Simulation summary

* O interstitial defect near the interface between SiO2 and the underlying Si3N4, 0.5 Å into the amorphous Si3N4 from interface 1, bonded to 2 Si at charge +1, bonded to 2 Si at charge -2: HSE06 hybrid DFT (remark: one site in one model; shallow levels aren't counted; the defect moves or rebonds away from this site; its depth differs with its charge) stable charge with the Fermi level at the VBM of amorphous Si3N4 1 e, stable charge with the Fermi level at the CBM of amorphous Si3N4 -2 e